Calculated properties

formula; system; theory; remark; 1-standard-deviation spread of the Ga 2p XPS chemical shift over the 15 sites at which that atom is gallium [eV]; 1-standard-deviation spread of the In 3d XPS chemical shift over the 10 sites at which that atom is indium [eV]
a-InGaZnO4 (low density, 4.75 g/cc); nearest metal to an H on metal at interstitial H (charge -1); r2SCAN ΔSCF; "not checked against measurements; a learned potential made the glass; some sites aren't minima in HSE06; some sites include a lasting rearrangement of the glass; most sites probably have a lower form"; 0.20; 0.33